* H-transfer step from adsorbed CHCCHC to the Ru(10$\bar{1}$5) surface, CHCCHC* → CCHCC* + H*: RPBE//rev-vdW-DF2 reaction barrier measured from the adsorbed reactant 0.80 eV